With LAK, we obtain for TaAu5 (P4/mmm) (ε = +1.5% along [100], all other strain components zero) an electronic density of states near the Fermi level (within about 0.2 eV) of 0.407 states/eV per atom.

With r2SCAN, we obtain for RaN2 (C2/c) (+0.75% (010) biaxial strain) an electronic density of states near the Fermi level (within about 0.2 eV) of 0.589 states/eV per atom, an E_strain of 0.445 meV/atom and an average in-plane stress (tensile positive) of 0.616 GPa.

Calculations on iridium oxide (IrO2) (P42/mnm) with HSE06 yield an electronic density of states near the Fermi level (within about 0.2 eV) of 0.386 states/eV per atom.

With mTASK, we obtain for ordered In0.75Ga0.25As0.75P0.25 (P4/mmm) an electronic density of states near the Fermi level (within about 0.2 eV) of 0.468 states/eV per atom.

With r2SCAN+SOC, we obtain for titanium digermanide (TiGe2) (I4/mmm) (with the lattice vectors of MoGe2) an electronic density of states near the Fermi level (within about 0.2 eV) of 0.802 states/eV per atom and a ⟨vF⟩ of 4.711 10⁵ m/s.

With GAM, we obtain for NbMnCoPt (Pmmm) an electronic density of states near the Fermi level (within about 0.2 eV) of 0.671 states/eV per atom, a ⟨vF⟩ of 3.407 10⁵ m/s, a spin polarization around the Fermi energy of -83.15 % and a maximum site-projected spin moment of 2.873 μ_B.

Calculations on SrZrPI (R3m) with SCAN (remark: doubtful: the average over energy may be far from the value at the Fermi level itself, and can even change the other way) yield an electronic density of states near the Fermi level (within about 0.2 eV) of 0.413 states/eV per atom.

Calculations on Zr4WC4 (I4/m) with LDA (VWN) yield an electronic density of states near the Fermi level (within about 0.2 eV) of 0.417 states/eV per atom.

With LDA, we obtain for LuYTl6 (P4/mmm) an electronic density of states near the Fermi level (within about 0.2 eV) of 0.486 states/eV per atom.

Calculations on NiAuIn (Imma) with PBEsol yield an electronic density of states near the Fermi level (within about 0.2 eV) of 0.474 states/eV per atom.

Calculations on V6NO (R-3) with BLYP yield an electronic density of states near the Fermi level (within about 0.2 eV) of 0.875 states/eV per atom.

Calculations on Pt4CoNi5 (P4/mmm) with LDA yield an electronic density of states near the Fermi level (within about 0.2 eV) of 1.574 states/eV per atom, a spin polarization around the Fermi energy of -38.79 %, a Voigt–Reuss–Hill shear modulus of 104.6 GPa, an isotropic Young's modulus in the Voigt–Reuss–Hill (VRH) scheme of 277.1 GPa, a C11 of 440.3 GPa and a C12 of 170.7 GPa.